{"formula": "fcc Au (110)/orthorhombic PdS₂ (001) interface", "xc": "r²SCAN+rVV10", "minimum distance across the interface d_min [angstrom]": 2.42, "interfacial dipole energy [eV]": 0.346}
{"formula": "Fm-3m TiN(100) on Cmcm CaPtO3(010), fit 3", "xc": "r²SCAN+rVV10", "minimum distance across the interface d_min [angstrom]": 1.88, "interfacial dipole energy [eV]": -3.84}
{"formula": "cubic Laves phase NdPt₂ (110)/rhombohedral LaAlO₃ (101̄4) interface", "xc": "r²SCAN+rVV10", "minimum distance across the interface d_min [angstrom]": 2.26, "interfacial dipole energy [eV]": -1.29}
{"formula": "I41/amd Mg2NF(001) on Fd-3m Si(100)", "xc": "r²SCAN+rVV10", "minimum distance across the interface d_min [angstrom]": 1.79, "interfacial dipole energy [eV]": -1.70}
{"formula": "α-Ta (110)/SnSe (010) (Cmcm) interface", "xc": "r²SCAN+rVV10", "minimum distance across the interface d_min [angstrom]": 2.53, "interfacial dipole energy [eV]": 0.716}
{"formula": "orthorhombic Ag₅SbS₄ (110)/cubic C (111) interface, lattice match 2", "xc": "r²SCAN+rVV10", "minimum distance across the interface d_min [angstrom]": 1.83}
{"formula": "Fm-3m LaMg3(100) on Pnma Cd2GeAs4(001)", "xc": "r²SCAN+rVV10", "minimum distance across the interface d_min [angstrom]": 2.98, "interfacial dipole energy [eV]": -1.20}
{"formula": "cubic C (111)/hexagonal Si₃N₄ (0001) interface", "xc": "r²SCAN+rVV10", "minimum distance across the interface d_min [angstrom]": 1.53}
{"formula": "tetragonal Fe₂B (211)/cubic AlP (110) interface", "xc": "r²SCAN+rVV10", "minimum distance across the interface d_min [angstrom]": 2.00, "interfacial dipole energy [eV]": 0.218}
{"formula": "delafossite PtCoO₂ (0001)/tetragonal Ca₄As₂O (001) interface", "xc": "r²SCAN+rVV10", "minimum distance across the interface d_min [angstrom]": 2.46, "interfacial dipole energy [eV]": 3.06}
{"formula": "α-Al (110)/rhombohedral NaInS₂ (101̄4) interface", "xc": "r²SCAN+rVV10", "minimum distance across the interface d_min [angstrom]": 2.32, "interfacial dipole energy [eV]": 0.800}
{"formula": "face-centered cubic Ag (111)/SiC (110) (F4̄3m) interface", "xc": "r²SCAN+rVV10", "minimum distance across the interface d_min [angstrom]": 2.26, "interfacial dipole energy [eV]": -0.617}
{"formula": "monoclinic ZrTe₃ (101̄)/orthorhombic Sb₂S₃ (100) interface", "xc": "r²SCAN+rVV10", "minimum distance across the interface d_min [angstrom]": 2.88, "interfacial dipole energy [eV]": 0.187}
{"formula": "tetragonal WSi₂ (110)/tetragonal La₂O₂Te (103) interface, lattice match 3", "xc": "r²SCAN+rVV10", "minimum distance across the interface d_min [angstrom]": 1.76, "interfacial dipole energy [eV]": 1.43}
{"formula": "fcc Au (111)/α-BiTaO₄ (010) interface", "xc": "r²SCAN+rVV10", "minimum distance across the interface d_min [angstrom]": 3.20, "interfacial dipole energy [eV]": 0.905}
{"formula": "α-Al (110)/orthorhombic LaScO₃ (100) interface", "xc": "r²SCAN+rVV10", "minimum distance across the interface d_min [angstrom]": 1.78, "interfacial dipole energy [eV]": 1.14}
{"formula": "α-Al (100)/layered antiperovskite Na₄OI₂ (001) interface", "xc": "r²SCAN+rVV10", "minimum distance across the interface d_min [angstrom]": 3.57, "interfacial dipole energy [eV]": 0.456}
{"formula": "cubic YPd₃ (111)/rhombohedral Bi₂Te₃ (0001) interface", "xc": "r²SCAN+rVV10", "minimum distance across the interface d_min [angstrom]": 2.62, "interfacial dipole energy [eV]": -0.199}
{"formula": "monoclinic Pb₂O₃ (102̄)/trigonal SiO₂ (101̄0) interface", "xc": "r²SCAN+rVV10", "minimum distance across the interface d_min [angstrom]": 1.63}
{"formula": "P4/mmm CoPt(101) on P42/mnm RuO2(101)", "xc": "r²SCAN+rVV10", "minimum distance across the interface d_min [angstrom]": 1.83}
{"formula": "Fm-3m PtIn2(111) on I4/mmm Ba2ZnN2(101), fit 2", "xc": "r²SCAN+rVV10", "minimum distance across the interface d_min [angstrom]": 2.12, "interfacial dipole energy [eV]": 3.29}
{"formula": "rhombohedral Bi (0001)/orthorhombic Al₄CO₄ (110) interface", "xc": "r²SCAN+rVV10", "minimum distance across the interface d_min [angstrom]": 2.68, "interfacial dipole energy [eV]": -0.711}
{"formula": "Pm-3m YB6(111) on I-42d AgAlS2(103)", "xc": "r²SCAN+rVV10", "minimum distance across the interface d_min [angstrom]": 1.94, "interfacial dipole energy [eV]": -1.35}
{"formula": "C2/c Bi2Se3O10(100) on F-43m AlP(100)", "xc": "r²SCAN+rVV10", "minimum distance across the interface d_min [angstrom]": 1.61, "interfacial dipole energy [eV]": 0.267}